Calculated properties

Zr5Pd [Cmmm] was studied in r2SCAN, where its width of the hyperbolic frequency range equals 0.00 eV and its mean imaginary part of the interband dielectric function from 800 to 2500 nm equals 56.
Ge6PtYb2 [Amm2] was studied in r2SCAN, where its width of the hyperbolic frequency range equals 0.00 eV and its mean imaginary part of the interband dielectric function from 800 to 2500 nm equals 47.
Within r2SCAN+rVV10, BiHfSe [C2/m] is found to have a width of the hyperbolic frequency range of 0.39 eV and a mean imaginary part of the interband dielectric function from 800 to 2500 nm of 27.
Hf2RhSc [Immm] was studied in r2SCAN, where its width of the hyperbolic frequency range equals 0.00 eV and its mean imaginary part of the interband dielectric function from 800 to 2500 nm equals 37.
B2CaCo2 [Fddd] was studied in r2SCAN, where its width of the hyperbolic frequency range equals 0.00 eV and its mean imaginary part of the interband dielectric function from 800 to 2500 nm equals 31.
Cu2IrMg3 [P-3m1] was studied in r2SCAN, where its width of the hyperbolic frequency range equals 0.00 eV and its mean imaginary part of the interband dielectric function from 800 to 2500 nm equals 55.
Mg4Ir3Cu [I4/mmm] was studied in r2SCAN, where its width of the hyperbolic frequency range equals 0.00 eV and its mean imaginary part of the interband dielectric function from 800 to 2500 nm equals 42.
Within r2SCAN, AlIn2La3 [P-3m1] is found to have a width of the hyperbolic frequency range of 0.00 eV and a mean imaginary part of the interband dielectric function from 800 to 2500 nm of 39.
CaGa2LaPd4 [P-6m2] was studied in r2SCAN, where its width of the hyperbolic frequency range equals 0.00 eV and its mean imaginary part of the interband dielectric function from 800 to 2500 nm equals 27.
Within r2SCAN, CrH8Mg2Sr [P-3m1] is found to have a width of the hyperbolic frequency range of 0.71 eV and a mean imaginary part of the interband dielectric function from 800 to 2500 nm of 1.3.
Within r2SCAN, Al3Au3Ca [P21/m] is found to have a width of the hyperbolic frequency range of 0.00 eV and a mean imaginary part of the interband dielectric function from 800 to 2500 nm of 56.
GaYZr2 [Cmcm] was studied in r2SCAN, where its width of the hyperbolic frequency range equals 0.00 eV and its mean imaginary part of the interband dielectric function from 800 to 2500 nm equals 42.